| crystal | space group | case | functional | result |
|---|---|---|---|---|
| tetragonal Bi1 I2 La1 O2 | P4mm, no. 99 | atomically thin sheet, 3 layers thick | PBE+D3(BJ) | calculated smallest direct gap 1.312 eV |
| trigonal InAl2P3 (indium aluminum phosphide) | P3m1, no. 156 | Si atom occupying an Al lattice site (site 2 of 2), sublattice concentration 1/8 | B3LYP | calculated widest gap near the Fermi level 1.279 eV; calculated gap between filled and empty levels 0.000 eV |